Task: estimate the r2SCAN+rVV10 result for the reaction C2H5* → C2H5(g) (desorption of a radical) at a surface N adatom on otherwise H-covered InN(0001)-2×2 with N adatoms (a neighbouring In bears H, 1.30 nm² cell).
Answer: r_N-C of the bond to be broken, before breaking 1.46 angstrom